Calculated properties

* reaction Ir(C2H4)2(Cp)* → Ir(C2H4)2* + (Cp)* on Ir(111) precovered with 7.4 O per nm², 1.61 nm² surface supercell: rev-vdW-DF2 (remark: this method missed its lab check on clean surfaces' barriers; the barrier may be far too high, as the path may not begin at the reactant's lowest pose; the clean surface's value is doubtful; DFT didn't follow the whole path) transition-state destabilization relative to the clean surface, both energies referenced to the gas (positive = less stable) 0.69 eV
* NbSi2 in P6222, interstitial C, under 1 bar each of CH4 and H2, if no compound forms: PBEsol on rescaled r²SCAN geometries (remark: not checked against measurements) log10 of the carbon solubility (atoms per host atom) at 100 °C -44.5, log10 of the carbon solubility (atoms per host atom) at 400 °C -22.5, log10 of the carbon solubility (atoms per host atom) at 800 °C -12.0
* CoSi2(110), Co/Si-terminated: Si2Cl6* → 2 SiCl3*: harmonic transition-state theory on rev-vdW-DF2 (remark: this method missed its lab check on barriers; DFT didn't follow the whole path) log10(k_1/s⁻¹), forward step, T = 200 °C 8.3, log10(k_1/s⁻¹), forward step, T = 300 °C 9.0, log10(k_1/s⁻¹), forward step, T = 400 °C 9.4, 300 °C reverse rate constant per site at unit coverages, log10(k/s⁻¹) -5.4, log₁₀ of the surface reaction probability per collision from the gas phase at 300 °C -3.4
* Sb-substituted 2H-WS2 (P63/mmc, 2.08% of S replaced, N_Sb = 7.7×10²⁰ cm⁻³), ordered uncharged dopants in a bulk layered crystal, r2SCAN+rVV10-optimized lattice of the undoped material, spin-orbit effects ignored: HSE06 on r²SCAN+rVV10 geometries (remark: this method missed its lab check) computed band gap change of the undoped host at the same hole concentration in a jellium background -0.039 eV, hole effective mass from the plasma frequency (undoped host in jellium, same p) 0.720 m_e, unscreened ħω_p (undoped host, same hole concentration in jellium) 1.21 eV
* Al8Mo3 in C2/m, added Mo atom, on the Al sublattice, displacing the host Al, monoclinic cell with β = 101°: r2SCAN meta-GGA relaxation volume in a 220-site supercell 25.8 Å3, shortest defect–Mo distance 2.59 Å
* amorphous oxide of In and Ga in the atomic ratio 2:1, O atom (bonded to 3 In and 1 Ga; 3.59 Å from the defect) at an O vacancy with one H 4.4 Å away (charge +1; as H on metal; the missing O was bonded to 1 In and 2 Ga; the metals nearest to the vacant site are Ga at 2.1 Å, Ga at 2.5 Å, In at 2.7 Å, In at 3.1 Å and Ga at 3.2 Å): LAK on r²SCAN geometries (remark: such values missed their lab check; a learned potential made the glass) nuclear quadrupole coupling constant C_Q of ¹⁷O -1.83 MHz
* monoclinic HfO2, complex formed by an O vacancy and a Sr dopant on a Hf site (V_O–Sr_Hf), charge -2, on the O site with 3 Hf at 2.04 to 2.14 Å, atom: Hf with 6 O at 2.07 to 2.38 Å, 2.0 Å from the defect: PBEsol ΔSCF on r²SCAN geometries (remark: such values missed their lab check, which had only other elements; the frozen core may make Hf's shifts 10 to 20% too large) Hf 4f BE shift vs. pristine crystal -0.89 eV
* amorphous mixed oxide of indium, gallium and zinc in the atomic proportions 1:1:2, Ga atom (neighbours O at 1.82, 1.85 and 1.87 Å; H at 1.65 Å; nearest metal Ga at 3.00 Å; 1.65 Å from the defect) at an O vacancy holding two H (charge +2; as one H on metal and a hydroxyl; the missing O was bonded to 1 Ga and 2 Zn; nearest metals Ga at 1.9 Å, Zn at 2.0 Å, Zn at 2.5 Å, Ga at 3.3 Å and Zn at 3.4 Å): r2SCAN meta-GGA (remark: not checked against measurements; a learned potential made the glass; without the cell's charged background, about 0.2 eV higher per unit of positive charge; with the core hole its sign may differ) initial-state contribution to the Ga 1s binding energy shift from the average over Ga atoms in the defect-free film 0.53 eV, change in the atom's initial-state Ga 1s binding energy on introducing the defect 0.64 eV
* a bilayer of SnSSe (Se-Sn-S from the bottom) on GaSe in AbbA CbA stacking, sites lettered from the bottom, anions in capitals, strained to a common lattice: r²SCAN+rVV10 (remark: not checked against measurements) E_VBM relative to the top-surface vacuum level, at k = Γ + 0.21(K − Γ) -6.293 eV, fraction of the VBM probability density in layer 1 from the bottom 89 %, fraction of the VBM probability density in layer 2 from the bottom 11 %, conduction band minimum at M relative to the top vacuum level -5.390 eV, CBM weight on layer 1 from the bottom 3 %, CBM weight on layer 2 from the bottom 97 %
* AlCo in Pm-3m, at a constant hydrostatic tensile stress of 2 GPa: RPBE a-axis length 2.885 Å; vs measured: AlCo (CsCl type, Pm-3m) at ambient pressure: a = 2.86 Å
* Al-decorated coherent Rh(111)/Ru(0001) interface, areal solute density 1/0.75 nm⁻², commensurate 1:1 surface cells, θ = 0°, ε(Ru) = -0.6%, -0.6%: r2SCAN meta-GGA (remark: this method missed its lab check; an idealized interface, with no sites tried inside the Ru; the host has moments that may be an artifact; the conductor would break within itself first) ΔW_sep per solute atom (Rice-Wang), solute on the Ru fracture surface, negative for embrittlement 1.29 eV, work of separation with solute minus that without, per area (solute on the Ru side of the fracture) 0.28 J/m^2
* a free-standing (101) film of 6 cation layers cut from tetragonal (P42/nmc) ZrO2, indexed on a 3.6 × 3.6 × 5.2 Å cell, with 2 H2O taken up on each face, doped with 1 Al for Zr and 1 interstitial H per 45 Å² cell, dopants in the outermost cation layer: one-shot HSE06 on r²SCAN+rVV10 orbitals and geometries (remark: not checked against measurements) energy of solution of aluminum from corundum and H2O, forming monoclinic ZrO2 -0.291 eV per Al
* gaseous AlCl2(dmp), name: dichloro(3-dimethylaminopropyl)aluminium: CCSD(T)//ωB97X-D3(BJ) (remark: not checked against measurements) ionisation energy (vertical) 9.57 eV, IP_ad 8.42 eV
* vapor-phase ligand metathesis of SiHCl3 with Ga(CH3)3 giving SiCl3CH3 and GaH(CH3)2: PBE0-D3(BJ)//ωB97X-D3(BJ) (remark: not checked against measurements) enthalpy of the singlet transition state relative to the separated reactants at 298 K 79.7 kJ mol⁻¹
* GaN(10-10) clean surface, neutral Sb atom on N's site, surface cell area 1.32 nm²: HSE06-D3(BJ)//r²SCAN+rVV10 (remark: r2SCAN+rVV10 missed its lab check; includes a rearrangement of the surface) total-energy difference E_2nd layer − E_6th layer -3.22 eV, total-energy difference E_3rd layer − E_6th layer -0.61 eV
* a parallel bilayer of GaSe in AbbA AbbA stacking, under a vertical pressure of 2 GPa, sites lettered from the bottom, anions in capitals: HSE06-D3(BJ) on r²SCAN+rVV10 geometries (remark: not checked against measurements; sensitive to the layer spacing, which this method didn't relax) stacking energy (enthalpy) relative to AbbA BccB 200.01 meV per unit cell
* monoclinic O2Zr in P21/c, complex formed by a Ga dopant on a Zr site and a Cl dopant on an O site (Ga_Zr–Cl_O), charge +1, spin 1/2, on the O site with 3 Zr at a mean 2.09 Å, about C1 symmetry, nucleus: Zr with 7 O at 2.06 to 2.37 Å, 2.11 Å from the atom with the most spin: DD-PBE0 on HSE06 geometries (remark: this charge is never the stable one; the isotropic part is numerically unsure by about 3 MHz; the isotropic part lacks core polarization) ⁹¹Zr isotropic hyperfine coupling constant 9.46 MHz
* the gas-phase dissociative electron attachment e⁻ + ScEt2(NH2) → ScEt(NH2) + C2H5⁻: ωB97M-V//ωB97X-D3(BJ) (remark: not checked against measurements) thermochemical onset at 0 K 3.13 eV
* α-Al2O3, complex formed by a Zn dopant on an Al site and an Y dopant on an Al site (Zn_Al–Y_Al), energetically preferred configuration in each charge state: HSE06 hybrid DFT (remark: not checked against measurements) charge-state -1 relaxation volume, Fermi level pinned to the valence band edge 19.5 Å3, relaxation volume for q = -1, E_F at the CBM 11.3 Å3, change in formation energy per unit tensile biaxial strain in the (001) plane for charge state -1 with the Fermi level at the valence band maximum -642 meV/%, strain derivative of the defect formation energy for uniaxial stress along [100] (tensile strain positive), charge state -1, E_F at the VBM, minimum over defect orientations -244 meV/%, max ∂E_form/∂ε for [100] uniaxial stress, tension positive, maximum taken over orientations, charge state q = -1, ε_F = VBM -204 meV/%
* clean MgO(100), ordered monolayer of the phosphonic acid C12H27O3P (R-PO(OH)2 → RPO3H* + H*, R = dodecyl, H* on a surface anion): r²SCAN+rVV10 on rev-vdW-DF2 geometries (remark: this kind of calculation missed its lab check; at one density or more, protons moved, so the layer isn't quite the equation's product; at one density or more, the molecules pull a cation off the surface, and may etch it) energetically most favorable coverage on a per-molecule basis (out of 3.25, 3.79 and 4.55) 4.55 molecules/nm²
* Ce-substituted Pbca ZrO2 (antipolar orthorhombic), Ce/(all cations) = 12.5%, coherent with the (001) plane of the polar phase at -2% biaxial strain, in its own most stable orientation, one SQS supercell (Zr28Ce4O64): r2SCAN meta-GGA (remark: not checked against measurements) shortest lattice parameter of the pseudocubic cell 5.021 Å, intermediate-length cell edge in the pseudocubic setting 5.217 Å, longest pseudocubic axis 5.318 Å
* reaction Si2Cl6* → 2 SiCl3* on Si-terminated PtSi(011) (axes b < a < c) precovered with 3.8 PF3 per nm², 1.58 nm² surface supercell: RPBE//rev-vdW-DF2 (remark: the layer has a lower arrangement that the search missed; the surface itself rearranges; only an estimate, as no saddle converged; the reactant is unbound in this method, so this means little) forward barrier E_a,fwd, referenced to the adsorbed reactant 2.97 eV
* a parallel bilayer of MoSi2N4 in AbBcBbA AbBcBbA stacking, at +4% biaxial strain, sites lettered from the bottom, anions in capitals: rev-vdW-DF2 (remark: not checked against measurements) ΔE relative to AbBcBbA BcCaCcB stacking 72.78 meV per unit cell, vdW gap d_vdW (atomic plane to atomic plane) 3.557 Å
* WOF4* dissociation into WOF3* and F* on the Si-terminated (112) surface of tetragonal WSi2 with 18.5 preadsorbed W atoms per nm², 1.24 nm² surface supercell: optB88-vdW//rev-vdW-DF2 (remark: the same calculation in rev-vdW-DF2 missed its lab check on clean surfaces' barriers; an adsorbed state may be short-lived; it may split as it lands; the layer is metastable; only an estimate, as no saddle converged) forward barrier E_a,fwd, referenced to the adsorbed reactant 0.01 eV
* a single Mg adatom on monolayer h-BN: HSE06+D3(BJ)//r²SCAN+rVV10 (remark: the same calculation in r2SCAN+rVV10 missed its lab check on metal adatoms) ΔE_ads from the free atom (negative = exothermic) -0.270 eV
* NV2 in P-31m, Os dopant on a N site (Os_N), lowest of the nonequivalent sites, elemental-reference or zero-vacancy-energy bounds for the rich limits, equilibrium with other compounds disregarded: PBEsol on r²SCAN geometries (remark: not checked against measurements) solution energy of Os under V-rich conditions, relative to bulk Os 4.16 eV, solution energy of Os under N-rich conditions, relative to bulk Os 7.53 eV
* hydrogen interstitial (H_i) in low-density amorphous InGaZnO4, density 4.75 g/cc, E_F at CBM, ½H2 as reference state, 168-atom structure no. 7: DD-PBE0 (remark: a learned potential made the glass; the activation energy is too high, to judge by measurements) E_form,min + E_mig (long-range), charge +1 0.97 eV
* La- and H-doped o-ZrO2 (Pca2₁), La on 6.25% of cation sites and H on 3.12% of anion sites, unstressed, one Zr30La2O62H2 SQS, uniform polarization inversion, polar → tetragonal → reversed polar: HSE06 on r²SCAN+rVV10 geometries (remark: not checked against measurements) ΔE_sw (switching barrier) 49.0 meV per formula unit
* Al(C2H5)3 adsorbed on Al-terminated θ-CuAl2(001) precovered with 2.2 Me-amd per nm², 1.83 nm² cell, Me-amd: N,N'-dimethylacetamidinate: optB88-vdW//rev-vdW-DF2 (remark: the same calculation in rev-vdW-DF2 missed its lab check on clean surfaces; the surface itself rearranges; the layer has a lower arrangement that the search missed; the clean surface's cell may differ in width) adsorption energy relative to that on the clean surface (positive = destabilized) -0.24 eV
* α-AlF3(01-12) at its sixfold site, reaction Al(C2H5)* + F* + Zn(C2H5)2(g) → Al(C2H5)2* + ZnF(C2H5)(g) at a top Al atom (originally bonded to 6 F), 1.92 nm² cell: ωB97M-V//r²SCAN+rVV10 (remark: not checked against measurements; a state may be metastable) reaction energy of the ligand's uptake 2.13 eV
* N(CH3)2-precovered Mo(110) (4.5 N(CH3)2 per nm²) with adsorbed Al(CH3)3, 1.12 nm² surface supercell: RPBE//rev-vdW-DF2 (remark: the same calculation in rev-vdW-DF2 missed its lab check on clean surfaces; an adsorbed state may be short-lived; it binds differently on the clean surface) adsorption energy relative to that on the clean surface (positive = destabilized) 0.81 eV
* bixbyite In2O3, Cd dopant on an In site (Cd_In), charge +1, spin 1, on the In site with 6 O at a mean 2.19 Å, about C2 symmetry, nucleus: Cd with 6 O at 2.15 to 2.36 Å, part of the defect, 2.34 Å from the atom with the most spin: PBEsol on HSE06 geometries (remark: a lower, rearranged state exists) integrated spin magnetization in the atom's Voronoi volume 0.111 electrons